| compound | symmetry | system | theory | remark | density of states within about 0.4 eV of the Fermi level [states/eV per atom] |
|---|---|---|---|---|---|
| Zr4CoNi | #97 | neutral V_{Zr}, simulation box of 24 atoms | DFT (PBEsol) | - | 1.181 |
| MAX-phase Zr2InN | - | Cd_{In}, substituted fraction x = 1/8 | DFT-LDA | - | 0.403 |
| La2AsSb | #123 | - | DFT (PBEsol) | - | 0.201 |
| Nb3ON2 | P4/mmm | - | rev-vdW-DF2 | - | 0.465 |
| AuAg2 | #70 | Cu_{Au}, substituted fraction x = 1/8 | HISS | - | 0.231 |
| Mg4Ag3Ge | #166 | neutral V_{Ag} (14-fold site), simulation box of 32 atoms | DFT-LDA | - | 0.281 |
| ZrTiTe4 | #10 | neutral N_{i}, simulation box of 48 atoms | rVV10 | - | 0.426 |
| Ta2W3Mo2 | #12 | neutral V_{Ta}, simulation box of 28 atoms | DFT (PBEsol) | - | 0.597 |
| SrMg2Zn2In2 | #166 | neutral V_{Sr}, simulation box of 49 atoms | DFT (r2SCAN) | - | 0.287 |
| layered perovskite Sr2RuO4 | #139 | Cl_{O} (next to 1 Ru), substituted fraction x = 1/20 | hybrid DFT (HSE06) | - | 0.282 |
| Ba2Al4Si3Ge | #21 | As_{Si} (5-fold site), substituted fraction x = 1/9 | DFT (r2SCAN) | - | 0.341 |
| WRu3Si2 | #123 | Ge_{Si}, 25% Ge doping | HISS | - | 0.287 |
| TaVSi2P2 | P4mm | - | DFT (PBEsol) | - | 0.249 |
| Zr4AuSnC2 | #187 | Pt_{Au}, substituted fraction x = 1/4 | r²SCAN+SOC | - | 0.483 |
| Pd4Ni2Ge2Si | #38 | - | hybrid DFT (HSE06) | - | 0.198 |
| Ca5InSi2 | #69 | - | LDA (VWN) | doubtful: the average over energy may be far from the value at the Fermi level itself, and can even change the other way | 0.624 |